formula & symmetry & method & remark & result \\
\hline
Sn2SiC3 & Imm2 & LDA & - & directionally averaged hole effective mass (harmonic mean) 0.361 m₀; E$_{mix}$ (ref. SiC and SnC, both F-43m) 48.19 meV atom⁻¹; Hill shear modulus 114.7 GPa; VRH Young's modulus 277.8 GPa; maximum phonon frequency at Γ (simulation cell) 798.8 cm-1; ν$_{VRH}$ 0.211 \\
MgMoO4 & P21/c & PBEsol & doubtful & directionally averaged hole effective mass (harmonic mean) 3.654 m₀ \\
BaMg2SbBi & P3m1 & PBEsol & - & directionally averaged hole effective mass (harmonic mean) 0.182 m₀; Hill shear modulus 24.15 GPa; VRH Young's modulus 59.58 GPa; elastic stiffness c11 70.47 GPa; elastic stiffness c12 21.90 GPa \\
rhombohedral C$_{6}$Si$_{5}$Ti & No. 146 & MS1 & - & directionally averaged hole effective mass (harmonic mean) 1.581 m₀ \\
trigonal chromium cadmium gallium fluoride CrCdGaF$_{6}$ & No. 149 & LDA+U & doubtful: it relaxed to a cell whose proportions differ from the given one's by over 8% & directionally averaged hole effective mass (harmonic mean) 1.664 m₀; Hill shear modulus 11.29 GPa; VRH Young's modulus 31.10 GPa; elastic stiffness c11 91.67 GPa; elastic stiffness c12 70.69 GPa; elastic stiffness c13 32.04 GPa \\
trigonal magnesium beryllium phosphide Mg$_{2}$BeP$_{2}$ & No. 156 & r²SCAN & - & directionally averaged hole effective mass (harmonic mean) 0.451 m₀ \\
monoclinic S$_{5}$SeY$_{4}$ & No. 8 & r2SCAN+D3(BJ) & - & directionally averaged hole effective mass (harmonic mean) 0.697 m₀ \\
Ag2 Be1 I4 & I-42m, #121 & rSCAN & - & directionally averaged hole effective mass (harmonic mean) 0.635 m₀ \\
tetragonal magnesium mercury zinc selenide MgHgZn$_{2}$Se$_{4}$ & No. 121 & r2SCAN+D4 & - & directionally averaged hole effective mass (harmonic mean) 0.312 m₀ \\
Pb4CdTeSe4 & I4/m & PBEsol & doubtful: the gap is so narrow that the bands may be inverted & directionally averaged hole effective mass (harmonic mean) 0.258 m₀ \\
rhombohedral Cd$_{5}$S$_{2}$Te$_{3}$ & No. 160 & r²SCAN & - & directionally averaged hole effective mass (harmonic mean) 0.241 m₀ \\
trigonal S$_{6}$SeSn$_{4}$Te & No. 156 & LDA & - & directionally averaged hole effective mass (harmonic mean) 0.494 m₀ \\
tetragonal zirconium platinum arsenide Zr$_{3}$Pt$_{4}$As$_{4}$ & No. 121 & PBEsol & - & directionally averaged hole effective mass (harmonic mean) 0.250 m₀; Hill shear modulus 42.53 GPa; VRH Young's modulus 114.8 GPa; elastic stiffness c11 167.3 GPa; elastic stiffness c12 109.6 GPa \\
cubic N$_{2}$PRb & No. 227 & r²SCAN & doubtful & directionally averaged hole effective mass (harmonic mean) 0.704 m₀ \\
monoclinic MgP$_{4}$Si$_{2}$Zn & No. 8 & LDA & doubtful & directionally averaged hole effective mass (harmonic mean) 0.548 m₀ \\
tetragonal BiMg$_{2}$Na$_{2}$P & No. 99 & PBEsol & doubtful & directionally averaged hole effective mass (harmonic mean) 0.395 m₀ \\
monoclinic barium tin oxide BaSn$_{2}$O$_{3}$ & No. 15 & r²SCAN & - & directionally averaged hole effective mass (harmonic mean) 0.731 m₀ \\
cubic ZrAuAl intermetallic & No. 216 & mTASK & - & directionally averaged hole effective mass (harmonic mean) 0.325 m₀ \\
CdBe7S5Se3 & P3m1 & PBEsol & - & directionally averaged hole effective mass (harmonic mean) 0.666 m₀ \\
monoclinic Cl$_{2}$HfI$_{4}$Rb$_{2}$ & No. 12 & PBEsol & doubtful & directionally averaged hole effective mass (harmonic mean) 1.165 m₀ \\
tetragonal zirconium lead oxide ZrPbO$_{4}$ & No. 119 & AK13 & doubtful & directionally averaged hole effective mass (harmonic mean) 1.433 m₀ \\
orthorhombic cadmium mercury magnesium selenide Cd$_{2}$HgMgSe$_{4}$ & No. 25 & r²SCAN & doubtful & directionally averaged hole effective mass (harmonic mean) 0.265 m₀ \\
tetragonal potassium aluminum selenide KAlSe$_{2}$ & No. 122 & MS-PBEl & - & directionally averaged hole effective mass (harmonic mean) 0.968 m₀ \\
monoclinic CdP$_{2}$Sb$_{2}$Si$_{2}$Zn & No. 5 & PBEsol & - & directionally averaged hole effective mass (harmonic mean) 0.155 m₀; Hill shear modulus 33.75 GPa; VRH Young's modulus 86.52 GPa; maximum phonon frequency at Γ (simulation cell) 427.2 cm-1; E$_{mix}$ (ref. CdZnSi$_{2}$P$_{4}$ and CdZnSi$_{2}$Sb$_{4}$, both I-4) 61.93 meV atom⁻¹; ν$_{VRH}$ 0.282 \\
rhombohedral Ag$_{2}$CdCl$_{6}$Ge & No. 146 & r²SCAN & - & directionally averaged hole effective mass (harmonic mean) 1.527 m₀ \\
Al2S2BrI & Pmm2 & SG4 & doubtful & directionally averaged hole effective mass (harmonic mean) 0.456 m₀ \\
tetragonal GeRb$_{2}$Te$_{4}$Zn & No. 121 & r²SCAN & - & directionally averaged hole effective mass (harmonic mean) 0.693 m₀ \\
Hg2C2P3N & P21 & rVV10 & doubtful & directionally averaged hole effective mass (harmonic mean) 0.407 m₀ \\
orthorhombic lutetium gallium nitride LuGa$_{2}$N$_{3}$ & No. 44 & PBEsol & - & directionally averaged hole effective mass (harmonic mean) 1.317 m₀; Hill shear modulus 56.18 GPa; VRH Young's modulus 150.9 GPa; ν$_{VRH}$ 0.343; polycrystalline longitudinal sound velocity 5.543 km/s \\
cubic cesium silver rhodium chloride Cs$_{2}$AgRhCl$_{6}$ & No. 225 & r²SCAN & - & directionally averaged hole effective mass (harmonic mean) 3.185 m₀ \\
orthorhombic cesium potassium lithium chloride CsK$_{2}$LiCl$_{4}$ & No. 65 & HLE16 & doubtful & directionally averaged hole effective mass (harmonic mean) 2.901 m₀ \\
rhombohedral indium aluminum arsenide In$_{3}$Al$_{4}$As$_{7}$ & No. 160 & r²SCAN & - & directionally averaged hole effective mass (harmonic mean) 0.194 m₀ \\